First-principles data

At the r2SCAN+rVV10 level, a (0001) slab in vacuum with 6 cation layers cleaved from bulk wurtzite AlN (space group P6_3mc) (2×2 surface unit cell, area 33 Å², 4 F⁻ added to the positively charged face and an equal number of H⁺ to the negatively charged face) (remark: not checked against measurements; includes the effect of the field from its faces' net charge) shows a surface excess stress per side of the slab, parallel to the 6.20 Å cell axis (negative if compressive) of 4.24 N/m, a surface excess stress per side of the slab, at right angles to the 6.20 Å cell axis (negative if compressive) of 4.25 N/m and an abs. excess shear stress (per face, along the 6.20 Å cell axis) of 0.04 N/m.